HSE06 hybrid DFT predicts that a $\mathrm{N_{O}}$-$\mathrm{Ga_{Zn}}$ pair in InGaZnO$_4$ in P2/m (Ga and Zn ordered in rows, charge +1, spin 1/2, on the O site with 2 Ga and 2 Zn at a mean 2.03 Å, about Cs symmetry, nucleus: Ga with 3 O at 1.86 to 1.91 Å and 1 N at 1.93 Å, part of the defect, 1.93 Å from the atom with the most spin) (remark: the isotropic part lacks core polarization) has a principal value of A(⁶⁹Ga) closest to zero of -119 MHz, a ⁶⁹Ga A-tensor eigenvalue of intermediate magnitude of -123 MHz and a ⁶⁹Ga principal hyperfine coupling constant (largest in magnitude) of -125 MHz.